FeAl$_{2}$F$_{9}$ in P$\bar{3}$m1, #164 was studied in PBE+U, where its largest spin moment on one atom equals 4.377 μB.
Within PBEsol+D3, a sheet of Ga$_{3}$SeS$_{2}$ in C2/m, #12 (thickness 1 layer) is found to have an electron affinity of 3.90 eV.
AlSi2 in R-3m was studied in PBEsol, where its highest zone-centre vibration of the computed cell equals 401.4 cm⁻¹.
CaF2-type nickel disilicide (1 1 1) (18.7 Å thin film) was studied in LDA, where its density of states within about 0.2 eV of the Fermi level equals 0.310 states/eV per atom.
As measured, PdS2 (orthorhombic, Pbca) has a density of 4.71 g/cm³. pyrite-type palladium disulfide was studied in PBE, where its density equals 5.346 g/cm³, its mean distance to the nearest neighbour equals 2.213 Å, its lattice constant a equals 5.962 Å and its mean distance from S to its 4 nearest neighbours equals 2.412 Å.
Within PBEsol, a neutral missing gallium atom ($\mathrm{v_{Ga}}$) in ordered In$_{0.25}$Ga$_{0.25}$Al$_{0.5}$P in P3m1, #156 (32-atom simulation cell, with respect to the elemental phases) is found to have a formation energy of 4.17 eV.
Within PBEsol, a nitrogen substitutional on oxygen ($\mathrm{N_{O}}$) (site 6 of 6) in MgSnGeO$_{5}$ in Amm2, #38 (1/30 substitution) is found to have a computed widest gap near the Fermi level of 1.109 eV and a computed gap between filled and empty levels of 1.109 eV.
CSi$_{3}$ (11$\bar{2}$0) in P3m1, #156 (8.4 Å thin film) was studied in PBEsol, where its electron affinity equals 4.58 eV.
clinopyroxene magnesium metagermanate (0 0 1) (7.6 Å thin film) was studied in vdW-DF2, where its ionization potential equals 6.74 eV.
Within HSE06, a sheet of As2Se3 in C2/m (1 layer) is found to have an ionization potential of 5.51 eV.
tetrataenite (FeNi) was studied in r2SCAN (remark: doubtful: it includes the strain energy of another functional's geometry), where its energy of mixing from Fe and Ni in the Fm-3m structure equals -471.6 meV/atom.
A neutral missing indium atom ($\mathrm{v_{In}}$) (site 1 of 2) in In$_{2}$GaP$_{3}$ in P3m1, #156 (24-atom simulation cell, with respect to the elemental phases) was studied in LDA (remark: doubtful: it includes the strain energy of another functional's geometry), where its formation energy equals 4.00 eV.